DFT results

reaction Ti(N(CH3)2)2(HCl)NCl* → Ti(N(CH3)2)2NCl* + HCl* on N/Ti-terminated TiN(100) | optB88-vdW//rev-vdW-DF2 (remark: the same calculation in rev-vdW-DF2 missed its lab check; the barrier may be far too high, as the path may not begin at the reactant's lowest pose; a reactant or product has no intact minimum) | activation barrier relative to the adsorbed reactant: 0.80 eV
an extra F atom in amorphous Ta36Si14N50, mean over cells, at the most stable site | r2SCAN (remark: a learned potential made the glass) | distance from F to the nearest host atom: 1.94 Å | coordination number of F: 2
gaseous TiCl(OH)2⁻, triplet, anion of: chlorodihydroxotitanium | r²SCAN-D4//ωB97X-D3(BJ) (remark: the singlet is spin-contaminated, so the true gap may differ much; a ground state's spin is unsure) | singlet–triplet electronic energy gap (E_S − E_T): 0.03 eV
initially bare Al(100), after adsorbing 9.4 H per nm², 1.27 nm² cell | r²SCAN+rVV10 (remark: from a provisional projection) | mean ICOHP in the starting surface of the aluminum–aluminum back bonds that remain intact, surface Al subsequently bonded to 2 added H: -2.06 eV | final-state average ICOHP of the unbroken back bonds to Al of surface Al atoms having 2 added H neighbours: -1.73 eV
reaction RuOCl₄(g) → RuOCl₃(g) + Cl(g) | ωB97M-V//ωB97X-D3(BJ) (remark: not checked against measurements) | BDE(0 K): 1.39 eV
bare Si(100), with buckled dimers (p(2×2)), Hf atom (bonded to 3 N and 5 C, and to Si of the surface) of intact adsorbed HfCp(NMe2)3, coverage 0.85 per nm² | r²SCAN ΔSCF on r²SCAN+rVV10 geometries (remark: not checked against measurements; partly dissociated, with a bond stretched by over 18%; less sure for a transition metal in a compound) | initial-state part of the Hf 4f7/2 shift (relative to Hf bonded to 3 N and 5 C in gaseous HfCp(NMe2)3): 3.18 eV
elementary step 1,3-cyclohexadiene* → cyclo[CH₂CHCHCHCHCH]* + H* over Ru(10-11), chd: 1,3-cyclohexadiene | harmonic transition-state theory on RPBE//rev-vdW-DF2 | log10 of the reverse rate constant in s⁻¹ at 300 °C, per site at unit coverages: 6.0 | log10 of the reactive sticking coefficient at 300 °C: 0.0
reaction 2 Ru(chd)(CO)3(g) + 3 SiH3N(CH3)2(g) → Ru2Si3(s) + 2 C6H6(g) + 3 CH3NCH2(g) + 6 CO(g) + 8 H2(g), chd: 1,3-cyclohexadiene | rev-vdW-DF2 (remark: this method missed its lab check, putting depositions too far uphill) | electronic reaction energy ΔE_r: 6.06 eV | reaction free energy ΔG(T = 200 °C, p_i = 1 bar for each gas): -4.10 eV | reaction free energy ΔG(T = 300 °C, p_i = 1 bar for each gas): -5.90 eV | reaction free energy ΔG(T = 400 °C, p_i = 1 bar for each gas): -7.71 eV
one added water molecule (whole or as two hydroxyls) in amorphous Ga-Zn oxide (Ga:Zn = 1:5), mean over sites beside voids | DD-PBE0 (remark: a learned potential made the glass; not checked against measurements, and a related check on crystals missed) | energy of the dissociated state (two OH groups) relative to the molecular state: -0.74 eV
Cl-covered Si(001)-2×1, reaction H2(g) + Cl* → H* + HCl(g) (exchange with a surface group; the two bonds swap partners) at a surface Ge atom next to Si, 2.36 nm² cell | r²SCAN+rVV10 (remark: other bonds change too) | d_H-Ge (new bond, final state): 1.53 angstrom
amorphous HfO2 with 6.7 OH per nm², reaction O-H* + HfCl4 → O-HfCl3* + HCl at a full inhibitor layer of 2,2,6,6-tetramethyl-3,5-heptanedione (enol) (bound by Hthd + OH* → C11H19O2* + H2O; 1.7 per nm²), 1.19 nm² cell | ωB97M-V//r²SCAN+rVV10 (remark: not checked against measurements; a surface atom is drawn up, over an unknown barrier; one patch of a glass that a learned potential made) | reaction energy including product desorption, relative to the separated reactants: 0.69 eV
(0001) surface of fluorinated α-Al₂O₃, 10.2 F atoms/nm², ligand transfer F* + TiCl4 → Cl* + TiFCl3, which hands Cl to a top Al atom (originally bonded to 2 O and 2 F), 1.37 nm² slab cell | r²SCAN+rVV10 (remark: the starting site has a lower form) | bond distance of the new Cl–Al bond in the final state: 2.06 angstrom
gaseous Cr(OH)2, name: dihydroxochromium | ωB97X-D3(BJ) | Hirshfeld partial charge on chromium: 0.59 e | charge on each hydroxyl ligand (Hirshfeld): -0.30 e | Cr Hirshfeld spin population: 3.90 | Hirshfeld spin population per hydroxo ligand: 0.05
gas-phase reaction RuCp2 + SiF(OSiH3)3 → RuCpF + Si(OSiH3)3(cyclo[CHCHCHCHCH]), second reactant: a molecular model of a fluoride; surface modeled: silica | transition-state theory with Eckart tunneling on r²SCAN-D4//ωB97X-D3(BJ) (remark: not checked against measurements; in ωB97M-V at 300 °C it's limited by the products' separation, so only an upper bound) | log₁₀ of the second-order rate constant (cm³ molecule⁻¹ s⁻¹) in the infinite-pressure limit at 100 °C: -58.1 | log₁₀ of the second-order rate constant (cm³ molecule⁻¹ s⁻¹) in the infinite-pressure limit at 200 °C: -47.3 | log₁₀ of the second-order rate constant (cm³ molecule⁻¹ s⁻¹) in the infinite-pressure limit at 300 °C: -40.3 | log₁₀ of the second-order rate constant (cm³ molecule⁻¹ s⁻¹) in the infinite-pressure limit at 400 °C: -35.4
low-density amorphous structure of InGaZnO₄ at 5.53 grams per cubic centimetre, Zn atom (neighbours O at 1.87, 1.91, 2.09 and 2.35 Å; H at 1.82 Å; nearest metal Ga at 3.08 Å; 1.82 Å from the defect) at interstitial H (charge 0; as H on metal; nearest metals Zn at 1.8 Å, Zn at 1.8 Å, Zn at 3.4 Å, Zn at 3.4 Å and Ga at 3.5 Å) | HSE06 on r²SCAN geometries (remark: a learned potential made the glass; the isotropic part lacks core polarization; this form is never the stable one in HSE06) | isotropic HFCC of ⁶⁷Zn: -53.5 MHz | ⁶⁷Zn hyperfine coupling A_xx (smallest-magnitude principal value): -37.3 MHz | intermediate-magnitude ⁶⁷Zn A-tensor principal component: -55.5 MHz | ⁶⁷Zn hyperfine coupling A_zz (largest-magnitude principal value): -67.8 MHz
amorphous oxide with a metal composition of In:Ga:Zn = 3:1:2, O atom (bonded to 2 In and 2 Zn; to 3 In and 1 Zn without the defect; 2.53 Å from the defect) at an O vacancy holding one H (charge -1; as H on metal; the missing O was bonded to 3 In and 1 Zn; nearest metals In at 1.7 Å, In at 2.1 Å, In at 2.5 Å, In at 2.7 Å and Zn at 3.7 Å) | LAK on r²SCAN geometries (remark: such values missed their lab check; a learned potential made the glass; it may ionize in a larger cell; metals trap two of the electrons, and in HSE06 such forms are almost never as stable as charge +1) | ¹⁷O quadrupole coupling constant (C_Q): 2.68 MHz
gaseous BCl(NEtMe), name: chloro(ethylmethylamido)boron | CCSD(T)//ωB97X-D3(BJ) (remark: not checked against measurements) | vertical ionization energy: 7.76 eV | adiabatic IP: 6.28 eV | vertical electron affinity: 0.17 eV | adiabatic electron affinity EA_ad: 0.62 eV | vertical photodetachment energy of the anion: 1.18 eV
diamond-cubic germanium, pair made of a F interstitial and the vacancy, at the measured lattice, charge -2, spin 1/2, about C1 symmetry, nucleus: Ge with 3 Ge at 2.47 to 2.54 Å and 1 F at 2.75 Å, 3.24 Å from the atom with the most spin | r²SCAN on HSE06 geometries (remark: probably depends on the cell's size; sensitive to the k-mesh; the isotropic part lacks core polarization) | isotropic component of the germanium-73 hyperfine tensor: -175 MHz | ⁷³Ge axial hyperfine parameter b (defined by A∥ = a + 2b): -5.26 MHz
single Cr atom on freestanding monolayer 1H-WS₂ with an O_S substitutional defect in the upper face | HSE06+rVV10 on r²SCAN+rVV10 geometries (remark: the same calculation in r2SCAN+rVV10 missed its lab check) | E_bind at the most favourable binding site, free-atom reference, positive when bound: 0.89 eV | lowest-energy-site energy with respect to an adatom on the pristine monolayer: -0.06 eV
gas-phase DEA reaction ICl₃ + e⁻ → ICl₂ + Cl⁻ | B2GP-PLYP-D3(BJ)//ωB97X-D3(BJ) (remark: not checked against measurements) | reaction threshold energy from thermochemistry at 0 K: -1.98 eV
a-SiO₂ (4.1 OH/nm²), reaction O-H* + Mo(NtBu)2(NMe2)2 → O-Mo(NtBu)2(NMe2)* + HNMe2 (Mo(NtBu)2(NMe2)2 = bis(tert-butylimido)bis(dimethylamido)molybdenum) at a full inhibitor layer of butylphosphonic acid (bound by BuPO3H2 + OH* → PC4H10O3* + H2O; 3.4 per nm²), 10 Pa gas pressure, 1.45 nm² cell | transition-state theory on HSE06-D3(BJ)//r²SCAN+rVV10 (remark: not checked against measurements; from a constrained structure, not a true saddle; one patch of a glass that a learned potential made; the final products' energy is unknown; the slab has a lower form; with estimated vibrations) | log₁₀ of the net reaction rate per surface site (s⁻¹) at 150 °C, side reactions ignored: -60.6 | log₁₀ of the net reaction rate per surface site (s⁻¹) at 250 °C, side reactions ignored: -50.6 | log₁₀ of the net reaction rate per surface site (s⁻¹) at 350 °C, side reactions ignored: -43.8
amorphous In-Ga-O with In:Ga = 3:1, O atom (neighbours In at 2.02 Å (which has 4 O), In at 2.06 Å (6 O), In at 2.22 Å (6 O); 3.05 Å from the defect) at an O vacancy holding one H (charge +1; as H on metal; the missing O was bonded to 3 In and 1 Ga; nearest metals Ga at 1.8 Å, In at 2.3 Å, In at 2.4 Å, In at 2.8 Å and In at 3.7 Å) | r²SCAN ΔSCF (remark: not checked against measurements; a learned potential made the glass; without the cell's charged background, about 0.2 eV higher per unit of positive charge) | ΔBE(O 1s) relative to the O mean in the defect-free film: 0.33 eV
O-site N in amorphous In-Ga mixed oxide ([In]:[Ga] = 1:2), O site, d(Ga–O) = 1.88, 1.91, 1.95 Å in the defect-free cell | HSE06 (remark: a learned potential made the glass; not checked against measurements, and a related check on crystals missed; one site in one model) | (−/+) transition level above the valence band: 1.87 eV
the gas-phase protolysis MoCl5 + HI → MoCl4I + HCl | ωB97M-V//ωB97X-D3(BJ) | Eckart tunneling correction factor for the highest transition state at 100 °C: 1.2 | Eckart tunneling correction factor for the highest transition state at 200 °C: 1.1 | Eckart tunneling correction factor for the highest transition state at 300 °C: 1.1 | Eckart tunneling correction factor for the highest transition state at 400 °C: 1.1